{"compound": "alpha-Al₂O₃", "system": "O-site C adjacent to Cu at an interstitial site, charge 0, spin 1/2, about C1 symmetry, nucleus: O with 4 Al at 1.92 to 2.07 Å and 1 Cu at 2.05 Å, 2.05 Å from the atom with the most spin", "method": "HSE", "principal ¹⁷O hyperfine value (smallest in size) [MHz]": -29.3, "principal ¹⁷O hyperfine value (middle in size) [MHz]": -29.5, "principal ¹⁷O hyperfine value (largest in size) [MHz]": -51.9, "core-polarization part of the isotropic ¹⁷O hyperfine coupling [MHz]": 5.41}
{"compound": "monoclinic HfO2", "space_group": "P21/c", "system": "C on O's site next to Zr on Hf's site, charge -1, spin 1/2, on the O site with 4 Hf at a mean 2.20 Å, about C1 symmetry, nucleus: O with 4 Hf at 2.13 to 2.28 Å, 2.66 Å from the atom with the most spin", "method": "HSE", "remark": "this charge is never the stable one", "principal ¹⁷O hyperfine value (smallest in size) [MHz]": -4.01, "principal ¹⁷O hyperfine value (middle in size) [MHz]": -4.48, "principal ¹⁷O hyperfine value (largest in size) [MHz]": -18.2, "core-polarization part of the isotropic ¹⁷O hyperfine coupling [MHz]": 3.46}